PBEsol predicts that La_Sr (site 1 of 2) in trigonal Sr₃Fe₂CoO₉ (P-3m1) (substitution level 1/9) has a substitutional energy of -2.82 eV.
HSE06 predicts that Zr_Gd in fergusonite GdTaO₄ (C2/c) (substitution level 1/4) (remark: doubtful: it includes the strain energy of another functional's geometry) has a substitutional energy of 2.43 eV.
SOGGA11 predicts that P_O (4-fold site) in orthorhombic Ca₂SnO₄ (Pbam) (substitution level 1/16) (remark: doubtful: it includes the strain energy of another functional's geometry) has a substitutional energy of 5.14 eV.
r2SCAN gives Hg substituting for In in Mg2InPN4 (Pmn21) (1 in 8) a substitutional energy of 3.38 eV.